Formula & Symmetry & System & Theory & Result \\
\hline
orthorhombic Ir1 S1 Sb1 & No. 61 & H at an interstitial site (H_i), in the growth that favours it most & r²SCAN with HSE06 band edges & defect formation energy of the +1 charge state for E_F at the valence band edge 0.65 eV; defect formation energy of the 0 charge state for E_F at the valence band edge 2.59 eV; defect formation energy of the -1 charge state for E_F at the valence band edge 4.00 eV \\
monoclinic S4 V3 & No. 12 & - & DFT-r2SCAN & magnetization M 0.00 μB/atom \\